DFT results

Formula; Space group; Case; Theory; Result
B4Ru5Sc2; Pbam; -; r2SCAN meta-GGA; volume 12 Å³ per atom
CoCuN2Sr2; Pmmm; temperature: 300, mass of: Sr, mass: 40.1; Boltzmann equation in r2SCAN, with Sr's mass set to 40.1; "mean width of the phonons, as a share of their frequency, at 300 K by the Boltzmann equation in r2SCAN, with one element's mass changed 0.88 %; share of the lattice thermal conductivity that is tunnelling between modes at 300 K by the Boltzmann equation in r2SCAN, with one element's mass changed 0.88 %; share of the heat-carrying phonons' scattering that is by four-phonon collisions at 300 K by the Boltzmann equation in r2SCAN, with one element's mass changed 9.8 %; free path beyond which half of the heat is carried at 300 K by the Boltzmann equation in r2SCAN, with one element's mass changed 32.9 nm"
Lu2MoO6; C2/c; -; r2SCANh; static dielectric constant 17
AlNO2Zn2; Cmc2_1; -; r2SCAN meta-GGA; "density 4.99 g/cm³; energy above competing phases 11 meV/atom; cohesive energy 4.51 eV/atom"